We ran r²SCAN+rVV10 on bis(ethylcyclopentadienyl)ruthenium adsorbed on a full inhibitor layer of butylphosphonic acid (bound by BuPO3H2 → PC4H10O3* + ½ H2; 5.4 per nm²) on pristine W(110) (1.48 nm² cell) and found that its shortest H–C distance between the molecule and an inhibitor (H in the molecule, C in the inhibitor) is 2.73 Å, its z-position of the precursor Ru relative to the top heavy atom of the undisturbed layer is 2.5 Å and its net Bader charge of the adsorbed molecule is 0.01 e. When bis(ethylcyclopentadienyl)ruthenium adsorbed on a full inhibitor layer of 1,3-dimethylimidazol-2-ylidene (bound by IMe → C5H7N2* + ½ H2; 3.4 per nm²), less one molecule per cell, on TiN (100), bare (1.78 nm² cell) is calculated with r²SCAN+rVV10, the shortest H–C distance between the molecule and an inhibitor (H in the molecule, C in the inhibitor) is 2.49 Å, the z-position of the precursor Ru relative to the top heavy atom of the undisturbed layer is 1.2 Å and the net Bader charge of the adsorbed molecule is -0.03 e. We ran r²SCAN+rVV10 on tetrakis(ethylmethylamido)hafnium adsorbed on a full inhibitor layer of (dimethylamino)trimethylsilane (bound by SiMe3(NMe2) → SiC5H14N* + ½ H2; 1.9 per nm²) on pristine Ru(0001) (1.57 nm² cell) and found that its shortest H–C distance between the molecule and an inhibitor (H in the molecule, C in the inhibitor) is 2.58 Å, its z-position of the precursor Hf relative to the top heavy atom of the undisturbed layer is 3.3 Å and its net Bader charge of the adsorbed molecule is 0.00 e.